{"compound": "interstitial H near the interface of amorphous HfO2 on amorphous SiO2", "system": "0.8 Å into the amorphous SiO2 from interface 1, bonded to 1 O at charge +1, bonded to 1 Hf at charge -1", "method": "HSE06", "remark": "one site in one model; shallow levels aren't counted; includes a wider rearrangement of the stack", "energetically favored charge state with the Fermi level at the top of the valence band of amorphous HfO₂ [e]": 1, "stable charge state at the CBM of amorphous HfO₂ [e]": -1}
{"compound": "an O vacancy near the interface of amorphous HfO2 on amorphous Al2O3", "system": "0.1 Å into the amorphous Al2O3 from interface 1", "method": "HISS", "remark": "one site in one model; shallow levels aren't counted; probably a metastable form; a lower structure may be missing", "energetically favored charge state with the Fermi level at the top of the valence band of amorphous HfO₂ [e]": 2}